[RPBE//r2SCAN+rVV10] H-terminated 4H-SiC(11-20), neutral O atom on C's site, 1.07 nm² cell (remark: r2SCAN+rVV10 missed its lab check; the dopant has lost some of that site's bonds): energy change on moving the atom from the fifth to the third atomic layer, negative if favourable = -0.15 eV, segregation energy from the fifth atomic layer to the top atomic layer, with that site's H gone to the gas as ½ H2 (negative if favourable) = -1.54 eV